First-principles data

| Compound | Symmetry | Theory | Result |
|---|---|---|---|
| ZnAlON | Pmc2₁ | hybrid DFT (HSE06) | total magnetic moment per atom 0.00 μB per atom |
| Ge₂Se₃ | P-31m | hybrid DFT (HSE06) | calculated smallest valence-to-conduction band separation at the same k-point 1.30 eV |
| Pb4Sn11MoTe16 | I4/mmm | r²SCAN+rVV10 | mean atomic volume 31.9 Å³ per atom |
| Ti18C15N | C2/m | DFT (r2SCAN) | density ρ 4.81 g/cm^3; E_coh per atom 7.04 eV atom⁻¹; density of states at the Fermi energy 0.254 per eV per atom |